DFT results

We ran r²SCAN50 on monoclinic Cd1 Cu4 Hg1 O8 Si2 (space group No. 6) (remark: doubtful: it includes the strain energy of another functional's geometry) and found that its Cu2HgSiO4–Cu2CdSiO4 mixing energy (Pmn21 endmembers as reference) is 4.670 meV per atom.